Simulation summary

crystal  symmetry  system  method  computed bandgap [eV]
TaSn2S3Te2Se  Cm  -  hybrid DFT (HSE06)  0.00
Pb5Sn2Te7  Immm  -  hybrid DFT (HSE06)  0.80
Fe3Pt2Ni3  P-4m2  -  WC  0.00
TeSe3O  P1  ε_biax = +1.5% in the (001) plane  TASK  1.63
Mn7S2Te5  R3m  -  PBEsol+DMFT  1.92
Al5SeP4  R-3m  -  hybrid DFT (HSE06)  0.00
BiOI  -  atomically thin sheet  HSE06@PBE  2.30
C6H10N22O4  P-1  P = 1.5 GPa  rVV10  2.49
Ga4AlInN6  Cmmm  +0.8% uniaxial deformation along [001]  TASK  1.38
Sc2CuAgO4  C2/m  -  GLLB-SC  3.94
PSF3  Pmn21  -  DD-r2SCANH  8.78
CaIn2Sb  P4/mmm  -  HLE17  0.00
FeCoMn  Pnma  +1% uniaxial deformation along [010]  HSE12s  0.00
MgY2  I4/mmm  on the lattice of MgLa2  DFT (PBEsol)  0.00
CO2  P42/mnm  at 1.5 GPa  HSE06+D3(BJ)  8.48
Pb4TaNbO9  P3c1  -  DD-r2SCANH  3.41